First-principles data

Q: What does r2SCAN+D3(BJ) give for GaYSc$_{6}$O$_{12}$ (R-3)?
A: The low-frequency dielectric constant is 14.9.

Q: What does r2SCAN give for AgBr (P4$_{2}$/mnm)?
A: The low-frequency dielectric constant is 6.5.
When AgBr (Fm-3m) is measured, the static permittivity is 13.1 (at 2 MHz).

Task: estimate the r2SCAN result for TiZrSr$_{2}$N$_{4}$ (P4mm) (remark: doubtful: two programs disagree under PBEsol).
Answer: low-frequency dielectric constant 24.1

Q: What does r2SCAN+D3(BJ)-ATM give for RbIrS2 (R-3m)?
A: The low-frequency dielectric constant is 9.7.

Q: What does r2SCAN give for WCs$_{2}$O$_{2}$S$_{2}$ (C2/c) (-0.75% (001) biaxial strain)?
A: The low-frequency dielectric constant is 5.8.

Q: What does r2SCAN give for AlZnAsS (R3m) (+3% (10-10) biaxial strain, out-of-plane dimension fixed)?
A: The low-frequency dielectric constant is 10.7.

Q: What does r2SCAN give for ZnAlGaSe2STe (P1)?
A: The low-frequency dielectric constant is 9.3.

Task: estimate the PBEsol result for MgZnSi2As4 (Pc) (remark: doubtful).
Answer: low-frequency dielectric constant 13.4

Task: estimate the PBEsol result for BaZnO2 (P3121) (-3.6% uniaxial strain along [0001], other dimensions held).
Answer: low-frequency dielectric constant 13.2

Task: estimate the PBEsol result for Al$_{2}$In$_{3}$P$_{5}$ (I-4m2) (+1% (001) biaxial strain) (remark: doubtful).
Answer: low-frequency dielectric constant 12.6

Q: What does r2SCAN give for geikielite (TiMgO$_{3}$) (-3.6% uniaxial strain parallel to [1-100])?
A: The low-frequency dielectric constant is 17.4.
When unstrained TiMgO3 (R-3) is measured, the static permittivity is 16 (ceramic, at 1 MHz).

Q: What does r2SCAN give for In$_{2}$ZnSiN$_{4}$ (I-42m)?
A: The low-frequency dielectric constant is 11.4.